DFT results

| Formula | System | Theory | Remark | Result |
|---|---|---|---|---|
| a-In-Zn-O (cation ratio In:Zn = 5:1) | O atom (bonded to 2 In and 2 Zn; 2.90 Å from the defect) at an O vacancy (charge +2; the missing O was bonded to 1 In and 2 Zn; nearest metals In at 2.2 Å, Zn at 2.3 Å, Zn at 2.5 Å, In at 3.2 Å and In at 3.7 Å) | r2SCAN | such values missed their lab check; a learned potential made the glass | NQCC C_Q for ¹⁷O 2.82 MHz; asymmetry ηQ of the quadrupole coupling tensor 0.08 |
| a-In–Ga–Zn–O with cation ratio In:Ga:Zn = 5:1:6 | O atom (bonded to 2 In and 2 Zn; 2.86 Å from the defect) at an O vacancy with one H 3.2 Å away (charge -1; as H on metal; the missing O was bonded to 1 In, 1 Ga and 1 Zn; the metals nearest to the vacant site are In at 1.7 Å, In at 2.0 Å, In at 2.3 Å, Zn at 2.3 Å and Zn at 3.7 Å) | LAK on r2SCAN geometries | such values missed their lab check; a learned potential made the glass; the structure isn't a minimum in HSE06; metals trap two of the electrons, and in HSE06 such forms are almost never as stable as charge +1 | NQCC C_Q for ¹⁷O 4.23 MHz |
| amorphous In2O3 | O atom (bonded to 4 In; 3.27 Å from the defect) at interstitial H (charge -1; as a hydroxyl; nearest metals In at 2.6 Å, In at 2.7 Å, In at 2.7 Å, In at 2.9 Å and In at 2.9 Å) | HSE06 on r2SCAN geometries | such values missed their lab check; a learned potential made the glass; metals trap two of the electrons, and in HSE06 such forms are almost never as stable as charge +1; includes a lasting rearrangement of the glass | NQCC C_Q for ¹⁷O -3.82 MHz |
| a-In-Zn-O (cation ratio In:Zn = 1:2) | O atom (bonded to 2 In and 2 Zn; 3.95 Å from the defect) at an O vacancy holding one H (charge +1; as H on metal; the missing O was bonded to 3 In and 2 Zn; nearest metals Zn at 1.9 Å, In at 2.1 Å, In at 2.5 Å, In at 2.7 Å and Zn at 2.7 Å) | LAK on r2SCAN geometries | such values missed their lab check; a learned potential made the glass | NQCC C_Q for ¹⁷O -3.12 MHz |
| a-In-Zn-O (cation ratio In:Zn = 2:1) | O atom (bonded to 4 In at 2.07 to 2.22 Å), pristine structure from quench run 4 | r2SCAN | such values missed their lab check; a learned potential made the glass; the sign means little, as η is near 1 | NQCC C_Q for ¹⁷O 1.38 MHz; asymmetry ηQ of the quadrupole coupling tensor 0.91 |
| amorphous In-Ga-Zn oxide (In:Ga:Zn = 2:1:2) | O atom (bonded to 2 In, 1 Ga and 1 Zn; 2.98 Å from the defect) at interstitial H (charge -1; as H on metal; nearest metals Zn at 1.7 Å, Zn at 1.8 Å, In at 3.0 Å, Ga at 3.0 Å and In at 3.2 Å) | HSE06 on r2SCAN geometries | such values missed their lab check; a learned potential made the glass; usually not the lowest form at this charge | NQCC C_Q for ¹⁷O 2.86 MHz |
| amorphous In-Ga-Zn oxide (In:Ga:Zn = 2:1:3) | O atom (bonded to 1 In and 3 Zn; 2.91 Å from the defect) at an O vacancy holding one H (charge +1; as H on metal; the missing O was bonded to 3 In and 1 Zn; nearest metals In at 2.0 Å, Zn at 2.3 Å, In at 2.4 Å, In at 2.5 Å and Zn at 2.8 Å) | LAK on r2SCAN geometries | such values missed their lab check; a learned potential made the glass | NQCC C_Q for ¹⁷O 2.49 MHz |
| a-Ga-Zn-O (cation ratio Ga:Zn = 2:1) | O atom (bonded to 3 Ga; 3.80 Å from the defect) at interstitial H (charge -1; as a hydroxyl; nearest metals Zn at 2.3 Å, Ga at 2.4 Å, Zn at 2.9 Å, Ga at 2.9 Å and Ga at 3.1 Å) | HSE06 on r2SCAN geometries | such values missed their lab check; a learned potential made the glass; metals trap two of the electrons; includes a lasting rearrangement of the glass | NQCC C_Q for ¹⁷O 6.12 MHz |
| a-In-Ga-O (cation ratio In:Ga = 1:2) | O atom (bonded to 4 Ga at 1.90 to 2.17 Å), pristine structure from quench run 5 | HSE06 on r2SCAN geometries | such values missed their lab check; a learned potential made the glass | NQCC C_Q for ¹⁷O -3.12 MHz |
| a-Ga-Zn-O (cation ratio Ga:Zn = 5:1) | O atom (bonded to 2 Ga and 2 Zn at 1.88 to 2.30 Å), pristine structure from quench run 5 | r2SCAN | such values missed their lab check; a learned potential made the glass | NQCC C_Q for ¹⁷O -3.16 MHz; asymmetry ηQ of the quadrupole coupling tensor 0.59 |
| a-In–Ga–Zn–O with cation ratio In:Ga:Zn = 1:2:1 | O atom (bonded to 1 In, 1 Ga and 1 Zn; 3.31 Å from the defect) at an O vacancy (charge 0; the missing O was bonded to 1 In, 1 Ga and 1 Zn; nearest metals Ga at 1.6 Å, Zn at 1.8 Å, In at 2.5 Å, Zn at 3.2 Å and Ga at 3.3 Å) | LAK on r2SCAN geometries | such values missed their lab check; a learned potential made the glass | NQCC C_Q for ¹⁷O 5.01 MHz |
| a-In-Ga-O (cation ratio In:Ga = 1:5) | O atom (bonded to 3 Ga at 1.88 to 1.98 Å), pristine structure from quench run 6 | HSE06 on r2SCAN geometries | such values missed their lab check; a learned potential made the glass | NQCC C_Q for ¹⁷O 6.81 MHz |
| amorphous In-Ga-Zn oxide (In:Ga:Zn = 3:2:1) | O atom (bonded to 2 In, 1 Ga and 1 Zn at 1.85 to 2.26 Å), defect-free, quenched sample 4 | HSE06 on r2SCAN geometries | such values missed their lab check; a learned potential made the glass | NQCC C_Q for ¹⁷O -2.90 MHz |
| a-Ga-Zn-O (cation ratio Ga:Zn = 1:2) | O atom (bonded to 2 Ga and 1 Zn; 3.63 Å from the defect) at an O vacancy with one H 2.4 Å away (charge -1; as H on metal; the missing O was bonded to 1 Ga and 3 Zn; the metals nearest to the vacant site are Zn at 1.6 Å, Ga at 1.8 Å, Zn at 2.0 Å, Zn at 2.5 Å and Zn at 3.5 Å) | r2SCAN | such values missed their lab check; a learned potential made the glass; metals trap two of the electrons, and in HSE06 such forms are almost never as stable as charge +1 | NQCC C_Q for ¹⁷O 5.82 MHz; asymmetry ηQ of the quadrupole coupling tensor 0.53 |
| amorphous InGaZnO4 (cooled at 3 K/ps) | O atom (bonded to 1 In, 1 Ga and 1 Zn; to 2 In, 1 Ga and 1 Zn without the defect; 2.44 Å from the defect) at an O vacancy (charge +2; the missing O was bonded to 1 Ga and 2 Zn; nearest metals Zn at 2.1 Å, Ga at 2.1 Å, Zn at 2.9 Å, In at 2.9 Å and Ga at 3.1 Å) | HSE06 on r2SCAN geometries | such values missed their lab check; a learned potential made the glass; includes a lasting rearrangement of the glass | NQCC C_Q for ¹⁷O -4.33 MHz |
| a-In-Zn-O (cation ratio In:Zn = 1:3) | O atom (bonded to 4 Zn at 1.91 to 2.01 Å), pristine structure from quench run 7 | HSE06 on r2SCAN geometries | such values missed their lab check; a learned potential made the glass | NQCC C_Q for ¹⁷O -2.08 MHz |
| amorphous In-Ga-Zn oxide (In:Ga:Zn = 2:3:1) | O atom (bonded to 3 Ga; to 2 Ga and 1 Zn without the defect; 3.79 Å from the defect) at an O vacancy holding two H (charge 0; as two H on metals; the missing O was bonded to 1 In and 2 Ga; nearest metals In at 1.9 Å, Ga at 2.0 Å, Ga at 2.5 Å, Ga at 3.2 Å and Ga at 3.6 Å) | HSE06 on r2SCAN geometries | such values missed their lab check; a learned potential made the glass; includes a lasting rearrangement of the glass; the sign means little, as η is near 1 | NQCC C_Q for ¹⁷O -3.92 MHz |
| a-In–Ga–Zn–O with cation ratio In:Ga:Zn = 3:1:1 | O atom (bonded to 2 In, 1 Ga and 1 Zn; to 2 In and 1 Ga without the defect; 3.87 Å from the defect) at interstitial H (charge +1; as a hydroxyl; nearest metals Zn at 2.3 Å, In at 2.6 Å, In at 2.6 Å, In at 2.6 Å and In at 3.0 Å) | r2SCAN | such values missed their lab check; a learned potential made the glass; the structure isn't a minimum in HSE06; includes a lasting rearrangement of the glass | NQCC C_Q for ¹⁷O -2.89 MHz; asymmetry ηQ of the quadrupole coupling tensor 0.57 |
| a-In–Ga–Zn–O with cation ratio In:Ga:Zn = 1:1:4 | O atom (bonded to 1 In, 1 Ga and 1 Zn; 2.55 Å from the defect) at interstitial H (charge -1; as H on metal; nearest metals Zn at 1.8 Å, Ga at 1.8 Å, Zn at 2.2 Å, Zn at 2.5 Å and Zn at 2.7 Å) | HSE06 on r2SCAN geometries | such values missed their lab check; a learned potential made the glass; usually not the lowest form at this charge | NQCC C_Q for ¹⁷O 5.23 MHz |
| amorphous In-Ga-Zn oxide (In:Ga:Zn = 4:1:1) | O atom (bonded to 3 In; to 4 In without the defect; 2.91 Å from the defect) at interstitial H (charge -1; as H on metal; nearest metals In at 1.9 Å, In at 2.0 Å, In at 2.7 Å, In at 2.9 Å and In at 3.5 Å) | r2SCAN | such values missed their lab check; a learned potential made the glass; usually not the lowest form at this charge | NQCC C_Q for ¹⁷O 4.40 MHz; asymmetry ηQ of the quadrupole coupling tensor 0.11 |
| a-In–Ga–Zn–O with cation ratio In:Ga:Zn = 1:4:1 | O atom (bonded to 4 Ga; 2.59 Å from the defect) at an O vacancy holding two H (charge +2; as one H on metal and a hydroxyl; the missing O was bonded to 2 Ga and 1 Zn; nearest metals Ga at 1.8 Å, Ga at 1.9 Å, Zn at 2.6 Å, Ga at 2.9 Å and Ga at 3.7 Å) | r2SCAN | such values missed their lab check; a learned potential made the glass; the sign means little, as η is near 1 | NQCC C_Q for ¹⁷O 1.31 MHz; asymmetry ηQ of the quadrupole coupling tensor 0.97 |
| Ga2O3 (amorphous) | O atom (bonded to 3 Ga; 2.93 Å from the defect) at an O vacancy (charge 0; the missing O was bonded to 3 Ga; nearest metals Ga at 1.4 Å, Ga at 1.6 Å, Ga at 2.3 Å, Ga at 3.1 Å and Ga at 3.6 Å) | HSE06 on r2SCAN geometries | such values missed their lab check; a learned potential made the glass | NQCC C_Q for ¹⁷O 6.54 MHz |
| a-Ga-Zn-O (cation ratio Ga:Zn = 1:5) | O atom (bonded to 1 Ga and 3 Zn at 1.88 to 2.12 Å), pristine structure from quench run 5 | r2SCAN | such values missed their lab check; a learned potential made the glass | NQCC C_Q for ¹⁷O 1.78 MHz; asymmetry ηQ of the quadrupole coupling tensor 0.68 |
| a-In–Ga–Zn–O with cation ratio In:Ga:Zn = 10:1:1 | O atom (bonded to 3 In at 2.00 to 2.12 Å), pristine structure from quench run 7 | r2SCAN | such values missed their lab check; a learned potential made the glass | NQCC C_Q for ¹⁷O 4.78 MHz; asymmetry ηQ of the quadrupole coupling tensor 0.74 |
| a-In–Ga–Zn–O with cation ratio In:Ga:Zn = 1:3:6 | O atom (bonded to 2 Ga and 2 Zn; 3.09 Å from the defect) at interstitial H (charge -1; as H on metal; nearest metals Zn at 1.7 Å, Ga at 1.7 Å, Zn at 2.5 Å, Zn at 2.9 Å and Zn at 3.1 Å) | HSE06 on r2SCAN geometries | such values missed their lab check; a learned potential made the glass; usually not the lowest form at this charge | NQCC C_Q for ¹⁷O -3.50 MHz |
| a-In–Ga–Zn–O with cation ratio In:Ga:Zn = 5:1:3 | O atom (bonded to 1 In and 2 Ga; 3.24 Å from the defect) at an O vacancy (charge 0; the missing O was bonded to 2 In, 1 Ga and 1 Zn; nearest metals In at 1.7 Å, In at 1.9 Å, Zn at 2.6 Å, Ga at 3.2 Å and Ga at 3.3 Å) | LAK on r2SCAN geometries | such values missed their lab check; a learned potential made the glass | NQCC C_Q for ¹⁷O 4.68 MHz |
| amorphous In-Ga-Zn oxide (In:Ga:Zn = 1:1:2) | O atom (of a hydroxyl; neighbours Ga at 1.87 Å (which has 4 O), In at 2.16 Å (5 O); H at 1.006 Å; 1.01 Å from the defect) at interstitial H (charge +1; as a hydroxyl; nearest metals Ga at 2.5 Å, Zn at 2.6 Å, Ga at 2.7 Å, In at 2.7 Å and In at 2.8 Å) | HSE06 on r2SCAN geometries | such values missed their lab check; a learned potential made the glass; includes a lasting rearrangement of the glass | NQCC C_Q for ¹⁷O 5.84 MHz; asymmetry ηQ of the quadrupole coupling tensor 0.38 |
| a-In-Ga-O (cation ratio In:Ga = 1:1) | O atom (bonded to 1 In and 2 Ga; 2.73 Å from the defect) at interstitial H (charge -1; as a hydroxyl; nearest metals In at 2.4 Å, Ga at 2.4 Å, Ga at 2.5 Å, Ga at 2.8 Å and Ga at 3.1 Å) | LAK on r2SCAN geometries | such values missed their lab check; a learned potential made the glass; it may ionize in a larger cell; metals trap two of the electrons, and in HSE06 such forms are almost never as stable as charge +1 | NQCC C_Q for ¹⁷O 3.55 MHz |
| amorphous Ga-Zn oxide (Ga:Zn = 1:1) | O atom (bonded to 3 Ga; 3.13 Å from the defect) at an O vacancy (charge +2; the missing O was bonded to 2 Ga and 1 Zn; nearest metals Ga at 1.7 Å, Ga at 2.0 Å, Zn at 2.3 Å, Ga at 2.6 Å and Ga at 2.7 Å) | LAK on r2SCAN geometries | such values missed their lab check; a learned potential made the glass | NQCC C_Q for ¹⁷O 5.71 MHz |